Computed values

Crystal & Symmetry & System & Method & Emission bandwidth at room temperature for electron capture by a center of charge 0 [eV] \\
\hline
SiC & P6$_3$mc, no. 186 & point defect B$_{\mathrm{C}}$, site 2a at 0 0 0.17 & r2SCAN with HSE06 band edges & 0.45 \\